Simulation summary

According to rev-vdW-DF2, OC(O)C(O)CC(O)O on Cu(111) has a shortest adsorbate-to-substrate O–Cu bond distance of 2.01 Å, a shortest adsorbate-to-substrate C–Cu bond distance of 1.97 Å, a max. O-C bond length (adsorbate) of 1.39 Å and a r_max(C–C), adsorbate-internal bonds of 1.54 Å.